{"formula": "ordered Na0.5Li1.5S", "sg": "Pn-3m, No. 224", "xc": "r2SCAN meta-GGA", "remark": "doubtful: it includes the strain energy of another functional's geometry", "formation energy referenced to the Fm-3m phases of Li2S and Na2S [meV/atom]": 65.74}